crystal	space group	case	functional	remark	highest Γ-point phonon frequency [cm^-1]
cubic perovskite BaNbO3	Pm-3m	under 5 GPa pressure	r2SCAN	without LO-TO splitting	560
Al2PSb	Pmc21	at 4 GPa	r2SCAN	without LO-TO splitting	454